Relaxed structures from a DFT study of these cases:
- the reaction Sn* + TMEDA(g) → Sn(TMEDA)* (TMEDA = tetramethylethylenediamine) at a top Sn atom (originally bonded to 5 O and 1 F) on fluorinated rutile SnO2(110), with 9.3 F per nm²
- the reaction Sn(TMEDA)* + 4 F* → Sn vacancy + SnF4(TMEDA)(g) (TMEDA = tetramethylethylenediamine) at a top Sn atom (originally bonded to 5 O and 1 F) on fluorinated rutile SnO2(110), with 9.3 F per nm²
- the reaction Sn* + 4 F* → Sn vacancy + SnF4(g) at a top Sn atom (originally bonded to 5 O and 1 F) on fluorinated rutile SnO2(110), with 9.3 F per nm²
- the reaction Sn* + 4 F* + TMEDA(g) → Sn vacancy + SnF4(TMEDA)(g) (TMEDA = tetramethylethylenediamine) at a top Sn atom (originally bonded to 5 O and 1 F) on fluorinated rutile SnO2(110), with 9.3 F per nm²
- a top Sn atom (originally bonded to 5 O and 1 F) carrying 1 TMEDA (TMEDA = tetramethylethylenediamine) on fluorinated rutile SnO2(110), with 9.3 F per nm²

They can include metastable forms and reference structures, such as a clean host or a free molecule. Learned potentials proposed many of the starting structures, and made any amorphous part.

A slab (C6F24H16N2O84Sn48), relaxed in r2SCAN+rVV10 with the first 78 atoms held:
180
Lattice="11.7086 0 0 4.0184 10.9974 0 0 0 35" pbc="T T F"
F 2.622 1.834 6.001
F 5.241 3.667 6.001
F 7.865 5.499 6.001
F 10.487 7.33 6.001
F 13.108 9.16 6
F 4.019 10.996 6
F 7.162 0.92 6.77
F 9.783 2.751 6.77
F 12.404 4.586 6.769
F 3.317 6.419 6.77
F 5.939 8.251 6.77
F 8.559 10.085 6.769
Sn 11.705 0.003 7.896
Sn 2.618 1.837 7.897
Sn 5.239 3.67 7.898
Sn 7.86 5.502 7.898
Sn 10.481 7.336 7.897
Sn 13.102 9.168 7.897
O 9.626 0.187 8.003
O 4.697 1.655 8.011
O 12.247 2.02 8.004
O 7.318 3.487 8.01
O 3.159 3.853 8.006
O 9.939 5.321 8.011
O 5.781 5.686 8.006
O 12.56 7.154 8.012
O 8.402 7.519 8.005
O 3.473 8.987 8.01
O 11.023 9.352 8.005
O 6.094 10.82 8.011
Sn 5.851 0.004 8.1
Sn 8.472 1.837 8.101
Sn 11.093 3.67 8.098
Sn 13.714 5.503 8.1
Sn 4.627 7.336 8.1
Sn 7.248 9.169 8.099
O 7.161 0.921 9.353
O 9.782 2.755 9.352
O 12.402 4.587 9.352
O 3.316 6.42 9.352
O 5.937 8.254 9.352
O 8.558 10.087 9.352
O 11.704 0.006 9.982
O 2.617 1.838 9.983
O 5.239 3.671 9.983
O 7.86 5.503 9.983
O 10.481 7.336 9.983
O 13.102 9.17 9.983
Sn 1.308 0.92 11.277
Sn 3.929 2.753 11.277
Sn 6.55 4.586 11.278
Sn 9.171 6.419 11.278
Sn 11.792 8.252 11.277
Sn 14.413 10.085 11.277
O 9.217 0.772 11.363
Sn 7.162 0.921 11.416
O 5.106 1.071 11.364
O 11.839 2.604 11.364
Sn 9.783 2.753 11.415
O 7.727 2.903 11.363
O 2.751 4.437 11.364
Sn 12.404 4.586 11.414
O 10.348 4.736 11.364
O 5.373 6.27 11.362
Sn 3.317 6.42 11.415
O 12.969 6.569 11.362
O 7.994 8.103 11.363
Sn 5.938 8.252 11.415
O 3.882 8.402 11.363
O 10.614 9.936 11.362
Sn 8.559 10.085 11.415
O 6.503 10.235 11.362
O 11.706 0.004 12.594
O 2.618 1.837 12.595
O 5.239 3.671 12.595
O 7.86 5.504 12.595
O 10.482 7.336 12.595
O 13.102 9.169 12.594
O 7.167 0.91 13.459
O 9.785 2.739 13.456
O 12.393 4.595 13.451
O 3.311 6.43 13.457
O 5.938 8.265 13.45
O 8.566 10.079 13.455
Sn 2.629 1.851 14.613
O 7.298 3.511 14.65
Sn 5.241 3.671 14.613
Sn 7.851 5.488 14.641
Sn 10.472 7.337 14.61
O 9.645 0.163 14.681
O 4.679 1.679 14.665
O 12.275 1.979 14.743
Sn 11.085 3.66 14.748
O 3.179 3.834 14.661
O 9.91 5.348 14.704
O 5.803 5.659 14.668
O 12.536 7.198 14.745
O 8.412 7.473 14.706
O 3.455 9.013 14.68
Sn 13.12 9.184 14.681
O 11.062 9.317 14.736
Sn 15.711 10.992 14.68
Sn 5.866 0.01 14.764
Sn 8.458 1.83 14.775
Sn 13.712 5.512 14.751
Sn 4.636 7.337 14.757
Sn 7.246 9.17 14.758
O 6.07 10.867 14.755
O 12.408 4.57 16.039
O 8.602 10.052 16.038
O 7.157 0.925 16.113
O 9.751 2.768 16.061
O 3.323 6.42 16.071
O 5.92 8.275 16.059
O 5.267 3.652 16.636
O 2.718 1.907 16.685
O 7.805 5.427 16.731
O 10.435 7.315 16.669
O 13.18 9.232 16.797
O 15.639 10.978 16.788
Sn 1.355 0.949 17.804
Sn 11.802 8.201 17.83
O 11.865 2.595 17.929
F 2.763 4.391 17.879
Sn 9.117 6.393 17.92
O 12.958 6.505 17.929
O 6.554 10.28 17.94
Sn 4.076 2.698 17.969
Sn 6.454 4.588 18.041
O 10.285 4.771 18.035
O 5.362 6.325 18.014
O 7.999 8.039 18.009
O 9.201 0.772 18.129
O 5.127 0.993 18.103
Sn 9.776 2.75 18.11
Sn 12.307 4.586 18.085
Sn 3.31 6.548 18.118
Sn 5.937 8.308 18.139
O 10.664 9.872 18.14
Sn 8.587 10.003 18.077
Sn 7.169 0.897 18.231
O 7.699 2.912 18.223
O 3.867 8.498 18.186
Sn 14.419 10.136 18.349
F 2.642 1.901 19.228
F 10.473 7.279 19.221
F 0.421 0.131 19.326
O 5.117 3.755 19.254
F 7.846 5.531 19.32
F 12.989 8.692 19.319
F 10.085 2.912 20
F 12.669 4.469 19.951
F 3.24 6.174 19.98
F 8.435 9.912 20.006
F 5.994 8.297 20.052
F 14.124 10.485 20.251
H 4.877 0.789 20.477
N 6.957 0.826 20.644
H 5.598 2.399 20.646
H 10.369 9.793 20.789
H 12.142 10.081 20.829
H 7.905 2.697 20.919
H 8.984 1.283 20.99
C 5.625 1.371 20.998
C 11.167 10.435 21.146
H 2.759 0.556 21.227
H 3.513 3.354 21.176
C 8.008 1.67 21.259
H 11.158 10.459 22.238
C 2.818 0.806 22.297
H 7.901 1.629 22.346
C 3.542 3.163 22.261
C 5.214 1.356 22.489
H 1.847 1.197 22.599
N 3.839 1.786 22.57
H 2.562 3.426 22.657
H 4.305 3.813 22.688
H 7.052 10.88 22.834
H 5.28 0.353 22.911
H 5.829 2.039 23.08

A slab (C6F24H16N2O84Sn48), relaxed in r2SCAN+rVV10 with the first 78 atoms held:
180
Lattice="11.7086 0 0 4.0184 10.9974 0 0 0 35" pbc="T T F"
F 2.622 1.834 6.001
F 5.241 3.667 6.001
F 7.865 5.499 6.001
F 10.487 7.33 6.001
F 13.108 9.16 6
F 4.019 10.996 6
F 7.162 0.92 6.77
F 9.783 2.751 6.77
F 12.404 4.586 6.769
F 3.317 6.419 6.77
F 5.939 8.251 6.77
F 8.559 10.085 6.769
Sn 11.705 0.003 7.896
Sn 2.618 1.837 7.897
Sn 5.239 3.67 7.898
Sn 7.86 5.502 7.898
Sn 10.481 7.336 7.897
Sn 13.102 9.168 7.897
O 9.626 0.187 8.003
O 4.697 1.655 8.011
O 12.247 2.02 8.004
O 7.318 3.487 8.01
O 3.159 3.853 8.006
O 9.939 5.321 8.011
O 5.781 5.686 8.006
O 12.56 7.154 8.012
O 8.402 7.519 8.005
O 3.473 8.987 8.01
O 11.023 9.352 8.005
O 6.094 10.82 8.011
Sn 5.851 0.004 8.1
Sn 8.472 1.837 8.101
Sn 11.093 3.67 8.098
Sn 13.714 5.503 8.1
Sn 4.627 7.336 8.1
Sn 7.248 9.169 8.099
O 7.161 0.921 9.353
O 9.782 2.755 9.352
O 12.402 4.587 9.352
O 3.316 6.42 9.352
O 5.937 8.254 9.352
O 8.558 10.087 9.352
O 11.704 0.006 9.982
O 2.617 1.838 9.983
O 5.239 3.671 9.983
O 7.86 5.503 9.983
O 10.481 7.336 9.983
O 13.102 9.17 9.983
Sn 1.308 0.92 11.277
Sn 3.929 2.753 11.277
Sn 6.55 4.586 11.278
Sn 9.171 6.419 11.278
Sn 11.792 8.252 11.277
Sn 14.413 10.085 11.277
O 9.217 0.772 11.363
Sn 7.162 0.921 11.416
O 5.106 1.071 11.364
O 11.839 2.604 11.364
Sn 9.783 2.753 11.415
O 7.727 2.903 11.363
O 2.751 4.437 11.364
Sn 12.404 4.586 11.414
O 10.348 4.736 11.364
O 5.373 6.27 11.362
Sn 3.317 6.42 11.415
O 12.969 6.569 11.362
O 7.994 8.103 11.363
Sn 5.938 8.252 11.415
O 3.882 8.402 11.363
O 10.614 9.936 11.362
Sn 8.559 10.085 11.415
O 6.503 10.235 11.362
O 11.706 0.004 12.594
O 2.618 1.837 12.595
O 5.239 3.671 12.595
O 7.86 5.504 12.595
O 10.482 7.336 12.595
O 13.102 9.169 12.594
O 12.393 4.594 13.448
O 5.939 8.265 13.448
O 7.168 0.91 13.458
O 9.784 2.738 13.454
O 3.312 6.43 13.454
O 8.568 10.078 13.454
Sn 2.629 1.851 14.614
O 7.299 3.511 14.647
Sn 5.242 3.67 14.614
Sn 7.851 5.488 14.642
Sn 10.472 7.336 14.61
O 9.645 0.163 14.677
O 4.679 1.679 14.659
O 12.276 1.979 14.74
Sn 11.085 3.659 14.747
O 3.179 3.834 14.658
O 9.91 5.348 14.699
Sn 13.712 5.511 14.75
O 5.803 5.658 14.665
O 12.536 7.197 14.739
O 8.413 7.473 14.703
O 3.456 9.012 14.675
Sn 13.121 9.183 14.682
O 11.063 9.316 14.733
Sn 15.711 10.992 14.681
Sn 5.868 0.01 14.767
Sn 8.458 1.829 14.777
Sn 4.637 7.337 14.756
Sn 7.247 9.171 14.757
O 6.071 10.867 14.75
O 12.408 4.571 16.035
O 8.601 10.053 16.037
O 7.156 0.926 16.114
O 9.752 2.768 16.058
O 3.321 6.422 16.066
O 5.919 8.276 16.053
O 5.267 3.648 16.635
O 2.721 1.905 16.683
O 7.807 5.426 16.727
O 10.437 7.312 16.666
O 13.183 9.229 16.793
O 15.642 10.978 16.784
Sn 1.357 0.948 17.803
Sn 11.803 8.202 17.827
O 11.866 2.595 17.922
F 2.765 4.392 17.87
Sn 9.118 6.393 17.919
O 12.958 6.505 17.923
O 6.553 10.276 17.936
Sn 4.076 2.698 17.974
Sn 6.456 4.587 18.038
O 10.286 4.77 18.03
O 5.361 6.323 17.999
O 8 8.038 17.996
O 9.203 0.77 18.127
O 5.125 0.992 18.103
Sn 9.778 2.748 18.109
Sn 12.307 4.586 18.083
Sn 3.311 6.547 18.114
Sn 5.939 8.304 18.134
O 10.664 9.87 18.134
Sn 8.587 10.003 18.078
Sn 7.168 0.897 18.243
O 7.702 2.912 18.218
O 3.868 8.498 18.18
Sn 14.421 10.135 18.353
F 2.636 1.903 19.222
F 10.475 7.277 19.217
F 0.42 0.128 19.321
O 5.119 3.759 19.252
F 7.847 5.532 19.315
F 12.993 8.695 19.314
F 12.673 4.471 19.946
F 10.093 2.914 19.997
F 3.242 6.175 19.975
F 5.998 8.271 20.045
F 8.436 9.9 20.004
F 14.128 10.485 20.254
H 4.868 0.774 20.517
N 6.952 0.827 20.646
H 5.584 2.391 20.65
H 10.369 9.793 20.792
H 12.142 10.084 20.83
H 7.901 2.699 20.909
H 8.982 1.285 20.97
C 5.621 1.369 21.017
C 11.166 10.435 21.147
C 8.008 1.672 21.248
H 3.526 3.351 21.194
H 2.742 0.661 21.266
H 11.156 10.462 22.239
C 2.842 0.86 22.345
H 7.912 1.632 22.335
C 3.59 3.193 22.284
C 5.241 1.38 22.518
N 3.874 1.825 22.639
H 1.882 1.239 22.694
H 2.628 3.489 22.702
H 4.373 3.849 22.665
H 7.084 10.91 22.834
H 5.311 0.382 22.953
H 5.879 2.063 23.082

A slab (C6F24H16N2O84Sn48), relaxed in r2SCAN+rVV10 with the first 78 atoms held:
180
Lattice="11.7086 0 0 4.0184 10.9974 0 0 0 35" pbc="T T F"
F 2.622 1.834 6.001
F 5.241 3.667 6.001
F 7.865 5.499 6.001
F 10.487 7.33 6.001
F 13.108 9.16 6
F 4.019 10.996 6
F 7.162 0.92 6.77
F 9.783 2.751 6.77
F 12.404 4.586 6.769
F 3.317 6.419 6.77
F 5.939 8.251 6.77
F 8.559 10.085 6.769
Sn 11.705 0.003 7.896
Sn 2.618 1.837 7.897
Sn 5.239 3.67 7.898
Sn 7.86 5.502 7.898
Sn 10.481 7.336 7.897
Sn 13.102 9.168 7.897
O 9.626 0.187 8.003
O 4.697 1.655 8.011
O 12.247 2.02 8.004
O 7.318 3.487 8.01
O 3.159 3.853 8.006
O 9.939 5.321 8.011
O 5.781 5.686 8.006
O 12.56 7.154 8.012
O 8.402 7.519 8.005
O 3.473 8.987 8.01
O 11.023 9.352 8.005
O 6.094 10.82 8.011
Sn 5.851 0.004 8.1
Sn 8.472 1.837 8.101
Sn 11.093 3.67 8.098
Sn 13.714 5.503 8.1
Sn 4.627 7.336 8.1
Sn 7.248 9.169 8.099
O 7.161 0.921 9.353
O 9.782 2.755 9.352
O 12.402 4.587 9.352
O 3.316 6.42 9.352
O 5.937 8.254 9.352
O 8.558 10.087 9.352
O 11.704 0.006 9.982
O 2.617 1.838 9.983
O 5.239 3.671 9.983
O 7.86 5.503 9.983
O 10.481 7.336 9.983
O 13.102 9.17 9.983
Sn 1.308 0.92 11.277
Sn 3.929 2.753 11.277
Sn 6.55 4.586 11.278
Sn 9.171 6.419 11.278
Sn 11.792 8.252 11.277
Sn 14.413 10.085 11.277
O 9.217 0.772 11.363
Sn 7.162 0.921 11.416
O 5.106 1.071 11.364
O 11.839 2.604 11.364
Sn 9.783 2.753 11.415
O 7.727 2.903 11.363
O 2.751 4.437 11.364
Sn 12.404 4.586 11.414
O 10.348 4.736 11.364
O 5.373 6.27 11.362
Sn 3.317 6.42 11.415
O 12.969 6.569 11.362
O 7.994 8.103 11.363
Sn 5.938 8.252 11.415
O 3.882 8.402 11.363
O 10.614 9.936 11.362
Sn 8.559 10.085 11.415
O 6.503 10.235 11.362
O 11.706 0.004 12.594
O 2.618 1.837 12.595
O 5.239 3.671 12.595
O 7.86 5.504 12.595
O 10.482 7.336 12.595
O 13.102 9.169 12.594
O 7.167 0.91 13.459
O 9.785 2.739 13.455
O 12.393 4.595 13.451
O 3.311 6.43 13.457
O 5.938 8.265 13.45
O 8.566 10.079 13.455
Sn 2.629 1.851 14.613
O 7.298 3.511 14.65
Sn 5.241 3.671 14.613
Sn 7.851 5.488 14.641
Sn 10.472 7.337 14.61
O 9.645 0.163 14.68
O 4.679 1.679 14.665
O 12.275 1.979 14.743
Sn 11.085 3.66 14.748
O 3.179 3.834 14.661
O 9.91 5.348 14.704
O 5.803 5.659 14.668
O 12.536 7.198 14.745
O 8.412 7.473 14.706
O 3.455 9.013 14.68
Sn 13.12 9.184 14.681
O 11.062 9.317 14.736
Sn 15.711 10.992 14.68
Sn 5.866 0.01 14.764
Sn 8.458 1.83 14.774
Sn 13.712 5.512 14.751
Sn 4.636 7.337 14.757
Sn 7.246 9.17 14.758
O 6.07 10.867 14.755
O 12.408 4.571 16.039
O 8.602 10.052 16.039
O 7.157 0.925 16.113
O 9.751 2.768 16.061
O 3.323 6.421 16.071
O 5.92 8.275 16.059
O 5.267 3.651 16.636
O 2.719 1.906 16.685
O 7.805 5.427 16.731
O 10.435 7.315 16.669
O 13.18 9.231 16.797
O 15.639 10.978 16.788
Sn 1.355 0.948 17.804
Sn 11.802 8.201 17.829
O 11.865 2.595 17.928
F 2.764 4.391 17.878
Sn 9.118 6.394 17.92
O 12.958 6.505 17.929
O 6.554 10.279 17.94
Sn 4.076 2.698 17.969
Sn 6.455 4.588 18.04
O 10.285 4.771 18.035
O 5.362 6.324 18.012
O 7.999 8.039 18.008
O 9.202 0.772 18.13
O 5.127 0.993 18.105
Sn 9.776 2.75 18.11
Sn 12.307 4.586 18.085
Sn 3.31 6.547 18.118
Sn 5.937 8.307 18.139
O 10.664 9.872 18.14
Sn 8.586 10.004 18.078
Sn 7.169 0.897 18.232
O 7.7 2.911 18.222
O 3.867 8.498 18.185
Sn 14.419 10.135 18.35
F 2.641 1.901 19.228
F 10.473 7.278 19.221
F 0.421 0.131 19.326
O 5.117 3.756 19.254
F 7.846 5.531 19.32
F 12.989 8.693 19.319
F 10.088 2.913 20
F 12.672 4.468 19.951
F 3.241 6.174 19.98
F 8.434 9.911 20.007
F 5.993 8.292 20.052
F 14.125 10.484 20.252
H 4.877 0.778 20.492
N 6.958 0.826 20.644
H 5.593 2.394 20.635
H 10.371 9.794 20.79
H 12.144 10.082 20.832
H 7.904 2.698 20.917
H 8.985 1.285 20.982
C 5.626 1.371 21
C 11.168 10.435 21.147
H 2.732 0.62 21.249
H 3.507 3.372 21.181
C 8.01 1.67 21.255
H 11.157 10.461 22.24
C 2.825 0.846 22.322
H 7.909 1.629 22.342
C 3.568 3.194 22.267
C 5.229 1.376 22.494
N 3.858 1.817 22.584
H 1.866 1.235 22.661
H 2.604 3.474 22.689
H 4.351 3.84 22.663
H 7.071 10.909 22.834
H 5.293 0.378 22.928
H 5.853 2.062 23.071

A slab (C6F24H16N2O84Sn48), relaxed in r2SCAN+rVV10 with the first 78 atoms held:
180
Lattice="11.7086 0 0 4.0184 10.9974 0 0 0 35" pbc="T T F"
F 2.622 1.834 6.001
F 5.241 3.667 6.001
F 7.865 5.499 6.001
F 10.487 7.33 6.001
F 13.108 9.16 6
F 4.019 10.996 6
F 7.162 0.92 6.77
F 9.783 2.751 6.77
F 12.404 4.586 6.769
F 3.317 6.419 6.77
F 5.939 8.251 6.77
F 8.559 10.085 6.769
Sn 11.705 0.003 7.896
Sn 2.618 1.837 7.897
Sn 5.239 3.67 7.898
Sn 7.86 5.502 7.898
Sn 10.481 7.336 7.897
Sn 13.102 9.168 7.897
O 9.626 0.187 8.003
O 4.697 1.655 8.011
O 12.247 2.02 8.004
O 7.318 3.487 8.01
O 3.159 3.853 8.006
O 9.939 5.321 8.011
O 5.781 5.686 8.006
O 12.56 7.154 8.012
O 8.402 7.519 8.005
O 3.473 8.987 8.01
O 11.023 9.352 8.005
O 6.094 10.82 8.011
Sn 5.851 0.004 8.1
Sn 8.472 1.837 8.101
Sn 11.093 3.67 8.098
Sn 13.714 5.503 8.1
Sn 4.627 7.336 8.1
Sn 7.248 9.169 8.099
O 7.161 0.921 9.353
O 9.782 2.755 9.352
O 12.402 4.587 9.352
O 3.316 6.42 9.352
O 5.937 8.254 9.352
O 8.558 10.087 9.352
O 11.704 0.006 9.982
O 2.617 1.838 9.983
O 5.239 3.671 9.983
O 7.86 5.503 9.983
O 10.481 7.336 9.983
O 13.102 9.17 9.983
Sn 1.308 0.92 11.277
Sn 3.929 2.753 11.277
Sn 6.55 4.586 11.278
Sn 9.171 6.419 11.278
Sn 11.792 8.252 11.277
Sn 14.413 10.085 11.277
O 9.217 0.772 11.363
Sn 7.162 0.921 11.416
O 5.106 1.071 11.364
O 11.839 2.604 11.364
Sn 9.783 2.753 11.415
O 7.727 2.903 11.363
O 2.751 4.437 11.364
Sn 12.404 4.586 11.414
O 10.348 4.736 11.364
O 5.373 6.27 11.362
Sn 3.317 6.42 11.415
O 12.969 6.569 11.362
O 7.994 8.103 11.363
Sn 5.938 8.252 11.415
O 3.882 8.402 11.363
O 10.614 9.936 11.362
Sn 8.559 10.085 11.415
O 6.503 10.235 11.362
O 11.706 0.004 12.594
O 2.618 1.837 12.595
O 5.239 3.671 12.595
O 7.86 5.504 12.595
O 10.482 7.336 12.595
O 13.102 9.169 12.594
O 12.389 4.599 13.448
O 5.939 8.267 13.448
O 7.167 0.908 13.459
O 9.781 2.741 13.454
O 3.309 6.434 13.453
O 8.569 10.077 13.455
Sn 2.631 1.852 14.619
Sn 5.238 3.67 14.621
Sn 7.847 5.488 14.642
Sn 10.469 7.335 14.604
O 9.646 0.166 14.671
O 4.679 1.679 14.659
O 12.278 1.981 14.737
O 7.295 3.511 14.653
Sn 11.084 3.659 14.746
O 3.177 3.835 14.653
O 9.907 5.346 14.701
Sn 13.71 5.512 14.749
O 5.8 5.657 14.662
O 12.535 7.2 14.743
O 8.41 7.473 14.698
O 3.459 9.015 14.676
Sn 13.122 9.187 14.675
O 11.062 9.316 14.736
Sn 15.713 10.995 14.681
Sn 5.867 0.01 14.769
Sn 8.457 1.83 14.776
Sn 4.637 7.338 14.754
Sn 7.247 9.172 14.758
O 6.072 10.868 14.753
O 12.413 4.563 16.031
O 8.595 10.062 16.041
O 7.155 0.93 16.118
O 9.757 2.756 16.059
O 3.328 6.414 16.063
O 5.922 8.273 16.055
O 5.251 3.647 16.647
O 2.727 1.913 16.693
O 7.791 5.431 16.727
O 10.423 7.314 16.655
O 13.188 9.246 16.779
O 15.644 10.994 16.783
Sn 1.361 0.959 17.813
Sn 11.8 8.21 17.787
O 11.87 2.61 17.936
F 2.757 4.397 17.92
Sn 9.109 6.394 17.911
O 12.955 6.514 17.874
Sn 4.071 2.698 18.009
Sn 6.45 4.582 18.045
O 10.275 4.774 18
O 5.351 6.318 18.014
O 7.998 8.041 17.992
O 6.547 10.279 17.951
O 5.12 0.992 18.144
Sn 9.78 2.751 18.109
Sn 12.296 4.603 18.078
Sn 3.303 6.557 18.109
Sn 5.938 8.301 18.136
O 10.664 9.875 18.105
Sn 8.58 10.01 18.084
O 9.205 0.769 18.165
Sn 7.164 0.903 18.244
O 7.707 2.913 18.208
O 3.874 8.504 18.155
Sn 14.43 10.138 18.343
F 2.624 1.905 19.235
F 10.481 7.281 19.205
F 0.388 0.156 19.315
O 5.145 3.737 19.275
F 7.847 5.535 19.316
F 12.996 8.665 19.279
F 10.088 2.952 19.994
F 12.579 4.593 19.958
F 3.185 6.264 19.98
F 5.997 8.265 20.045
F 8.471 9.857 20.009
F 14.158 10.394 20.268
N 7.002 0.779 20.637
H 10.42 9.776 20.585
H 5.578 2.332 20.743
H 12.181 10.052 20.664
H 4.886 0.682 20.812
H 7.984 2.63 20.863
H 9.046 1.204 20.971
C 11.212 10.359 21.04
C 5.703 1.322 21.123
C 8.075 1.612 21.228
H 12.432 7.663 21.325
H 9.769 7.779 21.481
H 5.737 1.365 22.213
H 7.952 1.623 22.314
C 12.421 7.933 22.392
C 9.985 7.929 22.552
H 13.298 8.546 22.592
C 11.196 10.067 22.56
N 11.22 8.641 22.766
H 10.053 6.943 23.013
H 12.486 7.001 22.957
H 9.152 8.48 22.987
H 10.296 10.461 23.034
H 12.075 10.5 23.042

A slab (C6F24H16N2O84Sn48), relaxed in r2SCAN+rVV10 with the first 78 atoms held:
180
Lattice="11.7086 0 0 4.0184 10.9974 0 0 0 35" pbc="T T F"
F 2.622 1.834 6.001
F 5.241 3.667 6.001
F 7.865 5.499 6.001
F 10.487 7.33 6.001
F 13.108 9.16 6
F 4.019 10.996 6
F 7.162 0.92 6.77
F 9.783 2.751 6.77
F 12.404 4.586 6.769
F 3.317 6.419 6.77
F 5.939 8.251 6.77
F 8.559 10.085 6.769
Sn 11.705 0.003 7.896
Sn 2.618 1.837 7.897
Sn 5.239 3.67 7.898
Sn 7.86 5.502 7.898
Sn 10.481 7.336 7.897
Sn 13.102 9.168 7.897
O 9.626 0.187 8.003
O 4.697 1.655 8.011
O 12.247 2.02 8.004
O 7.318 3.487 8.01
O 3.159 3.853 8.006
O 9.939 5.321 8.011
O 5.781 5.686 8.006
O 12.56 7.154 8.012
O 8.402 7.519 8.005
O 3.473 8.987 8.01
O 11.023 9.352 8.005
O 6.094 10.82 8.011
Sn 5.851 0.004 8.1
Sn 8.472 1.837 8.101
Sn 11.093 3.67 8.098
Sn 13.714 5.503 8.1
Sn 4.627 7.336 8.1
Sn 7.248 9.169 8.099
O 7.161 0.921 9.353
O 9.782 2.755 9.352
O 12.402 4.587 9.352
O 3.316 6.42 9.352
O 5.937 8.254 9.352
O 8.558 10.087 9.352
O 11.704 0.006 9.982
O 2.617 1.838 9.983
O 5.239 3.671 9.983
O 7.86 5.503 9.983
O 10.481 7.336 9.983
O 13.102 9.17 9.983
Sn 1.308 0.92 11.277
Sn 3.929 2.753 11.277
Sn 6.55 4.586 11.278
Sn 9.171 6.419 11.278
Sn 11.792 8.252 11.277
Sn 14.413 10.085 11.277
O 9.217 0.772 11.363
Sn 7.162 0.921 11.416
O 5.106 1.071 11.364
O 11.839 2.604 11.364
Sn 9.783 2.753 11.415
O 7.727 2.903 11.363
O 2.751 4.437 11.364
Sn 12.404 4.586 11.414
O 10.348 4.736 11.364
O 5.373 6.27 11.362
Sn 3.317 6.42 11.415
O 12.969 6.569 11.362
O 7.994 8.103 11.363
Sn 5.938 8.252 11.415
O 3.882 8.402 11.363
O 10.614 9.936 11.362
Sn 8.559 10.085 11.415
O 6.503 10.235 11.362
O 11.706 0.004 12.594
O 2.618 1.837 12.595
O 5.239 3.671 12.595
O 7.86 5.504 12.595
O 10.482 7.336 12.595
O 13.102 9.169 12.594
O 12.389 4.6 13.45
O 7.167 0.908 13.46
O 9.782 2.742 13.456
O 3.308 6.435 13.455
O 5.938 8.267 13.45
O 8.568 10.076 13.456
Sn 2.631 1.852 14.619
Sn 5.237 3.671 14.621
Sn 7.847 5.488 14.641
Sn 10.468 7.335 14.603
O 9.646 0.167 14.673
O 4.679 1.679 14.663
O 12.278 1.981 14.741
O 7.295 3.511 14.657
Sn 11.085 3.659 14.748
O 3.177 3.835 14.656
O 9.906 5.346 14.706
Sn 13.71 5.513 14.749
O 5.799 5.657 14.665
O 12.534 7.201 14.749
O 8.41 7.473 14.702
O 3.459 9.016 14.68
Sn 13.122 9.188 14.672
O 11.062 9.317 14.741
Sn 15.713 10.995 14.681
Sn 5.865 0.01 14.767
Sn 8.457 1.831 14.774
Sn 4.637 7.338 14.755
Sn 7.246 9.171 14.759
O 6.072 10.868 14.758
O 12.414 4.561 16.035
O 8.593 10.064 16.043
O 7.155 0.931 16.117
O 9.758 2.753 16.063
O 3.329 6.414 16.066
O 5.921 8.273 16.059
O 2.727 1.913 16.697
O 5.249 3.647 16.65
O 7.787 5.43 16.729
O 10.42 7.315 16.655
O 13.191 9.251 16.782
O 15.643 10.996 16.787
Sn 1.36 0.961 17.816
Sn 11.8 8.212 17.779
O 11.87 2.612 17.947
F 2.755 4.398 17.935
Sn 9.108 6.394 17.909
O 12.954 6.516 17.873
Sn 4.071 2.698 18.012
Sn 6.448 4.582 18.047
O 10.273 4.774 18.001
O 5.349 6.317 18.023
O 7.997 8.042 17.995
O 6.546 10.28 17.961
Sn 9.78 2.752 18.113
Sn 12.294 4.606 18.079
Sn 3.301 6.557 18.111
Sn 5.938 8.3 18.139
O 10.664 9.878 18.104
Sn 8.579 10.01 18.084
O 9.204 0.769 18.181
Sn 7.163 0.906 18.232
O 5.12 0.991 18.152
O 7.706 2.911 18.21
O 3.874 8.504 18.162
Sn 14.431 10.138 18.345
F 2.624 1.905 19.241
F 10.478 7.283 19.206
F 0.383 0.163 19.319
O 5.148 3.732 19.28
F 7.849 5.536 19.319
F 12.987 8.662 19.281
F 10.078 2.956 20
F 12.559 4.615 19.963
F 3.176 6.273 19.985
F 8.481 9.847 20.012
F 6.003 8.261 20.05
F 14.164 10.374 20.276
N 7.002 0.783 20.636
H 10.429 9.781 20.55
H 12.189 10.061 20.632
H 4.887 0.675 20.812
H 5.572 2.328 20.76
H 7.983 2.632 20.883
H 9.045 1.207 20.976
C 11.218 10.359 21.013
C 5.702 1.315 21.13
C 8.073 1.61 21.238
H 12.427 7.566 21.286
H 9.724 7.788 21.428
H 5.735 1.346 22.222
H 7.95 1.61 22.324
C 12.423 7.881 22.34
C 9.973 7.897 22.495
H 13.296 8.509 22.506
C 11.207 10.031 22.526
N 11.218 8.599 22.679
H 10.055 6.897 22.92
H 12.493 6.973 22.942
H 9.16 8.441 22.974
H 10.311 10.417 23.015
H 12.093 10.439 23.016
